Simulation summary

V7W2Mo2 (space group C2/m), (001) surface, 11.4 Å film by HSE06 -> computed VBM–CBM gap 0.00 eV
titanium iron arsenide Ti4Fe2As3 (space group Amm2, no. 38), (010) facet, 22.1 Å thick film by SOGGA (remark: doubtful) -> vacuum work function 3.93 eV
V6PtIn intermetallic (space group Pm-3, no. 200), neutral platinum antisite on the indium site, 32-atom supercell, referenced to the pure elements by vdW-DF (remark: doubtful: it includes the strain energy of another functional's geometry) -> ΔEf -2.95 eV
rhodium gallium oxide RhGaO4 (space group I41md, no. 109) by PBEsol+DMFT -> largest long-lived d-shell local moment in the paramagnetic state 0.311 μ_B, maximum short-time (τ = 0) d-shell moment 1.489 μ_B, quasi-particle mass in units of the bare band mass 1.205